Calculated properties

We ran HSE06 hybrid DFT on C on O's site next to interstitial F in monoclinic HfO2 [P21/c] (remark: C_O–F_i(+5) can rearrange into a lower defect; C_O–F_i(+5) may not be converged; C_O–F_i can rearrange into a lower defect) and found that its net spin moment (charge +5) is 0 μB.